First-principles data

Within AM05, Sr$_{2}$GeO$_{4}$ in I4/mmm, tetragonal is found to have an electron effective mass of 0.41 m_e. FrMnBr$_{3}$ in P6$_{3}$/mmc, hexagonal was studied in HSE12s (remark: not the ground state), where its electron effective mass equals 0.29 m_e. K$_{4}$ICl$_{3}$ in Pm$\bar{3}$m, cubic was studied in r²SCAN, where its electron effective mass equals 0.42 m_e. Rb$_{2}$PdH$_{4}$ in P4$_{2}$/mnm, tetragonal was studied in mBEEF, where its electron effective mass equals 1.01 m_e. Within HSEsol+SOC, CsRbOsO$_{4}$ in I$\bar{4}$, tetragonal is found to have an electron effective mass of 3.10 m_e. Na$_{4}$Lu$_{4}$SeS$_{7}$ in R3m, rhombohedral was studied in GGA-PBEsol, where its electron effective mass equals 0.48 m_e. Within TPSS, MoWO$_{6}$ in P4mm, tetragonal (remark: doubtful: the gap is so narrow that the bands may be inverted) is found to have an electron effective mass of 0.23 m_e. Within HSE, CsYSnCl6 in P312 is found to have an electron effective mass of 1.95 m_e. Ba$_{5}$Bi$_{2}$O$_{2}$ in C2/m, monoclinic was studied in PBEsol+D3 (remark: doubtful), where its electron effective mass equals 0.17 m_e. Rb$_{2}$CuAuCl$_{2}$Br$_{4}$ in I4/mmm, tetragonal was studied in HSE, where its electron effective mass equals 0.31 m_e. Ti$_{2}$GeO$_{6}$ in P4$_{2}$/mnm, tetragonal was studied in r2SCAN+D3(BJ)-ATM, where its electron effective mass equals 1.26 m_e. Within WC, Sr3AsBi in Pmmn is found to have an electron effective mass of 0.10 m_e. ZnHg2S3 in P1 was studied in rVV10, where its electron effective mass equals 0.43 m_e. Within r2SCAN+D3(BJ)-ATM, Ca$_{2}$MgSe$_{3}$ in Immm, orthorhombic (remark: doubtful) is found to have an electron effective mass of 0.41 m_e. Within r2SCAN+rVV10, Zn$_{2}$HfO$_{4}$ in Pbam, orthorhombic is found to have an electron effective mass of 0.33 m_e. Within HSE, LiSr$_{4}$B$_{3}$N$_{6}$ in Im$\bar{3}$m, cubic is found to have an electron effective mass of 0.38 m_e.